Calculations on CaAlSiN3 (space group P21, no. 4) with vdW-DF-cx yield a calculated minimum direct band gap of 3.379 eV. Experiment gives CaAlSiN3 (Cmc21) an optical gap of 5.3 eV (powder, absorption edge, approximate, diffuse reflection).

Calculations on Sr2P2O7 (space group C2/m, no. 12) with r2SCAN meta-GGA (remark: doubtful) yield a hole effective mass (harmonic mean over directions) of 2.751 mₑ.